Calculations on a two-dimensional structure of FeWO$_4$Cl (P4/nmm, #129) (2 layers thick) with HSE06 (remark: not the ground state) yield a calculated electronic band gap of 3.06 eV.
Calculations on BaRhBiO$_6$ (P312, #149) with vdW-DF2 yield a highest spin magnetic moment among all atomic sites of 0.938 Bohr magnetons.
With PBEsol+SOC, we obtain for a neutral Cl vacancy defect ($\mathrm{Vac_{Cl}}$) (site 2 of 2) in Cs$_2$NiCl$_5$ (I4mm, #107) (32-atom simulation cell) a net spin magnetic moment per cell of 4.985 Bohr magnetons, a highest spin magnetic moment among all atomic sites of 1.432 Bohr magnetons and a largest orbital moment magnitude on any atom of 0.176 Bohr magnetons.
Calculations on a neutral Sn vacancy (site 2 of 2) in Pd9GaSn2 (I4mm) (24-atom cell) with HSE06 yield an average DOS within approximately ±0.4 eV of the Fermi level of 0.439 states/eV per atom.
Calculations on AuSnSb (Pbca) with optPBE-vdW yield an average DOS within approximately ±0.4 eV of the Fermi level of 0.313 states/eV per atom.
Calculations on Hg2SiS4 (I-42m) with r2SCAN yield a harmonic average of the effective mass of holes over crystal directions of 0.738 mₑ.
Calculations on CoPt (P$\bar{3}$m1, #164) with r2SCAN yield an average DOS within approximately ±0.2 eV of the Fermi level of 0.666 states/eV per atom, an average band velocity magnitude at E$_F$ of 5.102 10⁵ m/s, a spin polarisation near the Fermi level of -47.47 % and a highest spin magnetic moment among all atomic sites of 2.092 Bohr magnetons. Experiment gives CoPt (CuAuI type, P4/mmm) an ordered moment of 1.6 μB (for Co, atomically ordered).
Calculations on a neutral N vacancy defect ($\mathrm{Vac_{N}}$) (site 4 of 4) in InAl$_2$N$_3$ (R3, #146) (24-atom supercell, referenced to the pure elements) with r2SCAN yield a defect formation enthalpy ΔH$_f$ of 6.15 eV.